Calculated properties

formula & space group & case & functional & remark & result \\
\hline
aluminum (100) surface, bare before adsorption, with 3.1 × 10¹⁴ Cl atoms/cm² adsorbed & - & reaction 1/2 Cl2(g) → Cl(surface), 1.27 nm² slab cell & r2SCAN+rVV10 & this method missed its lab check; a rebuilt layer, which a real surface needn't reach & mean ΔE_rxn from zero up to this coverage -2.36 eV; mean reaction energy between 0.8 nm⁻² and this coverage -2.41 eV \\
a free-standing (110) film of 5 cation layers cut from zinc blende (F-43m) ZnO & - & indexed on a 4.5 × 4.5 × 4.5 Å cell, bare & r2SCAN on r2SCAN+rVV10 geometries & not checked against measurements & surface formation energy (mean of both faces) 1.2 J/m^2; relative energy (bulk P63mc wurtzite taken as zero) 441.0 meV per cation; energy of the crystal that it was cut from relative to the bulk wurtzite (P63mc) phase 17.6 meV per cation; absolute vacuum-level difference between the two surfaces 0.00 eV \\
CdI2-type HfS2 & - & point defect Al_Hf, Δμ_i = 0 for all elements, relative to the elemental phases & rev-vdW-DF2 with HSE06 band edges & not checked against measurements & formation energy (E_F = E_g/2) 2.54 eV; preferred defect charge q with the electron chemical potential at mid-gap -1 e \\
excess Mo atom in non-crystalline AlN & - & defect charge +4, E_F at mid-gap, mean over cells (lowest-energy site in each) & DD-PBE0 on r2SCAN geometries & not checked against measurements; a learned potential made the glass & insertion energy relative to an isolated Mo atom -0.72 eV \\
amorphous InGaZnO4 (cooled at 270 K/ps) & - & O atom (bonded to 2 Ga and 1 Zn; 3.11 Å from the defect) at an O vacancy (charge 0; the missing O was bonded to 2 Ga and 1 Zn; nearest metals Zn at 1.6 Å, Ga at 1.8 Å, Ga at 1.8 Å, Zn at 3.2 Å and In at 3.4 Å) & HSE06 on r2SCAN geometries & such values missed their lab check; a learned potential made the glass & C_Q (e²qQ/h) of ¹⁷O 4.90 MHz \\
product complex of the gas-phase reaction Hf(CH3)2Cp2 + Si(OH)2(OSiH3)2 → Hf(OSi(OH)(OSiH3)2)(CH3)2Cp + CpH & - & singlet; second reactant: a molecular model of a geminal silanol; surface modeled: silica & ωB97X-D3(BJ) & - & r_Hf–C (bond cleaved in the reaction) 4.31 angstrom; Hf–C Mayer BO (bond cleaved in the reaction) 0.00; r_H–O (bond cleaved in the reaction) 2.60 angstrom; H–O Mayer BO (bond cleaved in the reaction) 0.00; hafnium–oxygen distance for the bond that the reaction forms 1.96 angstrom; MBO(Hf–O) for the bond formed during the reaction 0.90 \\
non-crystalline In–Ga–Zn oxide with [In]:[Ga]:[Zn] = 2:1:1 & - & Ga atom (bonded to 5 O; 2.35 Å from the defect) at interstitial H (charge -1; as a hydroxyl; nearest metals Zn at 2.1 Å, Zn at 2.3 Å, Ga at 2.3 Å, In at 2.7 Å and In at 3.0 Å) & HSE06 on r2SCAN geometries & such values missed their lab check; a learned potential made the glass; it may ionize in a larger cell; metals trap two of the electrons, and in HSE06 such forms are almost never as stable as charge +1; the sign means little, as η is near 1 & C_Q (e²qQ/h) of ⁷¹Ga -10.7 MHz \\
SiO adsorbate on Mo5Si3(110), Si-terminated & - & - & r2SCAN+rVV10//rev-vdW-DF2 & the same calculation in rev-vdW-DF2 missed its lab check on binding energies & free energy of adsorption with harmonic vibrational contributions at 200 °C and 10 Pa -1.38 eV; free energy of adsorption with harmonic vibrational contributions at 300 °C and 10 Pa -1.13 eV; free energy of adsorption with harmonic vibrational contributions at 400 °C and 10 Pa -0.88 eV \\
SrPtSn & Pnma & r2SCAN structure, axes b < a < c & PBEsol & - & ⟨v_F⟩ 5.42 ×10⁵ m/s \\
(Zn, W)-codoped w-GaN with Zn on 6.25% and W on 2.08% of cation sites & - & σ = 0, monodomain, single SQS configuration, Ga44Zn3WN48 & PBEsol & the same calculation in r2SCAN+rVV10 missed its lab check & piezoelectric charge constant d33 2.9 pm/V; piezoelectric charge constant d31 -1.6 pm/V; piezoelectric charge constant d15 -3.1 pm/V; d33,f (clamped film, along c) 2.10 pm/V \\
a-HfO2 surface, no adsorbates & - & ligand transfer O* + Hacnac → O-H* + acnac* (acnac = 4-iminopent-2-en-2-olate), which hands acnac to a top Hf atom (originally bonded to 5 O), 1.19 nm² slab cell & ωB97M-V//r2SCAN+rVV10 & not checked against measurements; one patch of a glass that a learned potential made & activation energy from the adsorbed state 0.49 eV; TS energy relative to separated reactants -2.08 eV; E_a,rev 0.09 eV \\
CaF2 & Fm-3m & point defect Ru_i & DD-RSH-CAM & a lower state may be missing; this method missed its lab check on levels & full width at half maximum of the emission band at 300 K for hole capture at charge +1 0.93 eV \\
gas-phase reaction PbH2 → Pb + H2 & - & - & ωB97M-V//PBE0-D3(BJ) & not checked against measurements; spin-orbit coupling is treated only roughly & reaction enthalpy ΔH_r at T = 298 K -40.9 kJ/mol; Gibbs energy change on reaction at 298 K and 1 bar -61 kJ/mol; Gibbs energy change on reaction at 500 K and 1 bar -76 kJ/mol; Gibbs energy change on reaction at 700 K and 1 bar -91 kJ/mol \\
gas-phase TeOF fragmenting into TeO and atomic fluorine & - & - & CCSD(T)//ωB97X-D3(BJ) & not checked against measurements & energy required to break the bond at T = 0 K 3.73 eV \\
bare Mo(110) & - & Mo(CO)6 adsorbed on a full inhibitor layer of butanal (bound by butanal → C4H7O* + ½ H2; 5.9 per nm²), 1.54 nm² cell & optB88-vdW//r2SCAN+rVV10 & not checked against measurements & adsorption energy of the intact molecule, negative when bound -0.60 eV \\
Si27C18O45H54 supercell representing low-k OSG (SiCOH) with 2 terminal methyls per 3 Si & - & one Xe atom, most stable site in a single supercell, center 2.93 Å from the nearest unperturbed host atom, shortest guest–host distance d(Xe–H) = 3.29 Å & rev-vdW-DF2 on r2SCAN+rVV10 geometries & not checked against measurements; the glass is a bond-switching model & solution energy (relative to the free gas, negative if bound) -0.18 eV \\
amorphous Si3N4 with 4.3 NH2 and 4.3 NH per 100 Å² of surface & - & reaction N-H* + SiMe3(NEt2) → N-SiMe3* + HNEt2 (SiMe3(NEt2) = (diethylamino)trimethylsilane), in-plane cell area 1.16 nm² & r2SCAN+rVV10 & not checked against measurements; its edge-sharing tetrahedra may be unusually reactive; one patch of a glass that a learned potential made; the slab has a lower form & final-state energy with products adsorbed, relative to reactants at infinite separation -0.98 eV; ΔE, separated reactants → separated products -0.35 eV; overall reaction energy, separated reactants to separated products (annealed surface) -0.50 eV; desorption energy E_des of the gas-phase product 0.63 eV \\
gas-phase reaction [GaMe2I]2 → 2 GaMe2I & - & - & r2SCAN-D4//PBE0-D3(BJ) & - & enthalpy of dissociation at 298 K 93.6 kJ/mol \\
subsurface interstitial F under the Al/Ir-terminated IrAl(110) surface & - & 2.0 F atoms/nm², most stable site 2.15 to 4.3 Å deep & BEEF-vdW on rescaled rev-vdW-DF2 geometries & the same calculation in rev-vdW-DF2 missed its lab check on pure metals & F absorption energy relative to gas-phase HF − ½ H2 (negative = exothermic) 4.69 eV \\
gaseous MoCpH2⁻ & - & anion of: (cyclopentadienyl)dihydridomolybdenum & ωB97M-V//ωB97X-D3(BJ) & - & lowest-energy spin multiplicity 5 \\
single Ir adatom at a B-type step on Ir(111) with 50% Bi in the edge row, at every other site & - & - & r2SCAN+rVV10 & this method missed its lab check on metal adatoms; the added element's arrangement is assumed; one such structure, met by chance & E_ads (free-atom reference) after it has entered or rearranged the surface -8.090 eV \\
gas-phase dissociative electron attachment e⁻ + SnMe2Br2 → SnMe2Br⁻ + Br & - & - & CCSD(T)//ωB97X-D3(BJ) & not checked against measurements & thermodynamic energy threshold E_thr at 0 K 1.04 eV \\
gaseous S3 & - & name: trisulfur & B2GP-PLYP-D3(BJ)//ωB97X-D3(BJ) & - & adiabatic electron affinity E_ea 2.38 eV \\
layer of atomic oxygen adsorbed on silicon-terminated HfSi(210) (cell axes ordered b < c < a) & - & slab cell with a surface area of 1.07 nm² & RPBE//rev-vdW-DF2 & not checked against measurements & integral formation energy per adsorbate at 0.9 nm⁻², referred to gaseous O2 -3.65 eV; integral formation energy per adsorbate at 3.7 nm⁻², referred to gaseous O2 -3.59 eV; integral formation energy per adsorbate at 5.6 nm⁻², referred to gaseous O2 -3.56 eV; integral formation energy per adsorbate at 7.5 nm⁻², referred to gaseous O2 -3.56 eV; integral formation energy per adsorbate at 9.4 nm⁻², referred to gaseous O2 -3.54 eV; integral formation energy per adsorbate at 11.2 nm⁻², referred to gaseous O2 -3.50 eV \\